{"formula": "rocksalt TaC", "case": "substitutional Y impurity at the Ta site", "xc": "RPBE", "remark": "not checked against measurements", "isotropic elastic dipole (positive for lattice expansion) [eV]": 13.1}
{"formula": "H atom elimination from HfH2F upon gas-phase electron capture to leave the HfHF⁻ anion", "xc": "r2SCAN-D4//ωB97X-D3(BJ)", "remark": "not checked against measurements; a structure keeps a stray imaginary mode", "thermochemical threshold at 0 K [eV]": 2.55}